Calculated properties

* trigonal B3P2As(11-20) [#156], 6.5 Å film: HSE06 ionization potential 6.13 eV
* monoclinic ordered Ba0.5Sr1.5HfSe4 [#6]: PBEsol (remark: doubtful: the cell and its end members may not have kept one structure) energy of mixing from Ba2HfSe4 and Sr2HfSe4 in the P21/m structure 8.962 meV/atom
* NbS2 [Cmcm]: HSE06+D3(BJ) (remark: doubtful: a missing or small moment may come from starting with too little spin, or none) density of states within about 0.4 eV of the Fermi level 0.605 states/eV per atom
* rhombohedral Cd7S4Se3 [#160], neutral sulfur vacancy (site 3 of 4), 42-atom cell, from the pure elements: SevenNet-l3i5 (machine-learned potential) formation energy 2.68 eV
* ilmenite-type CuVO3 [#148], antimony-for-copper substitution, 1 in 8: PBEsol (remark: doubtful: two programs disagree under PBEsol) substitution energy 0.54 eV
* tetragonal WPt6Au [#123], neutral tungsten-on-gold antisite, 32-atom cell, from the pure elements: r2SCAN formation energy -0.17 eV
* cubic ZrNiCuAl [#216], silver-for-copper substitution, 1 in 8: r2SCAN substitution energy 0.80 eV
* orthorhombic MnGa2SbO8 [#65], neutral oxygen vacancy (next to 2 Ga and 1 Sb), 24-atom cell: PBEsol+DMFT largest lasting moment of a d shell in the paramagnet 2.989 μB, largest instantaneous moment of a d shell 3.183 μB
* orthorhombic In5GaSb6 [#25], cadmium-for-indium substitution (site 1 of 3), 1 in 20: r2SCAN (remark: doubtful) substitution energy 0.46 eV
* tetragonal Li2MgTiO4(100) [#119], 10.1 Å film: WC ionization potential 5.54 eV
* tetragonal La5GaSe4(100) [#87], 4.8 Å film: r2SCAN surface energy 0.90 J/m2
* orthorhombic NbWV2S8 [#25], neutral sulfur vacancy (next to 2 Nb and 1 V), 24-atom cell, from the pure elements: vdW-DF-cx (remark: doubtful: it includes the strain energy of another functional's geometry) formation energy 2.87 eV
* monoclinic LaScPd5PtSi [#8]: r2SCAN volume 17.6 Å³/atom
* tetragonal Ba2YO3F [#129], rubidium-for-barium substitution (5-fold site), 1 in 8: r2SCAN+rVV10 substitution energy 4.36 eV
* tetragonal VCrPt6 [#123], aluminum-for-platinum substitution (next to 8 Pt and 4 V), 1 in 24: PBEsol density of states within about 0.4 eV of the Fermi level 0.874 states/eV per atom, spin polarisation near the Fermi level 63.19 %, net spin moment of the cell 16.92 μB, largest spin moment on one atom 3.064 μB
* hexagonal Ni7Cu2(10-10) [#189], 17.6 Å film: r2SCAN computed band gap 0.00 eV
* monoclinic ZrSn2SSe5 [#8]: rVV10 formation energy -0.64 eV/atom
* Sr3Ni4Ge4 [I-43m], neutral Sr vacancy, 33-atom cell, from the pure elements: r2SCAN formation energy 2.12 eV
* tetragonal Ti2CrZn(110) [#123], 8.7 Å film: r2SCAN work function 4.50 eV
* orthorhombic Ca4Cu3Al [#25], platinum-for-copper substitution (site 1 of 3), 1 in 12: HSE06 density of states within about 0.4 eV of the Fermi level 0.525 states/eV per atom
* LiBH4 [Ama2], neutral Li vacancy, 48-atom cell: DD-PBE0 (remark: doubtful: the run may have ended in a false, metastable or unconverged electronic or spin state) computed widest gap near the Fermi level 6.436 eV, computed gap between filled and empty levels 0.000 eV
* monoclinic ordered Sn0.4375Ge0.125Si0.4375 [#3], neutral tin vacancy (site 1 of 5), 32-atom cell, from the pure elements: HSE06 (remark: doubtful: it includes the strain energy of another functional's geometry) formation energy 2.35 eV
* rhombohedral CuBiSeTe [#166], atomically thin sheet, 1 layer: TM (remark: doubtful: it includes the strain energy of another functional's geometry) formation energy -0.15 eV/atom
* Pt2In3 [P-3m1], (0001) surface, 5.5 Å film: v2-sregTM density of states within about 0.2 eV of the Fermi level 0.433 states/eV per atom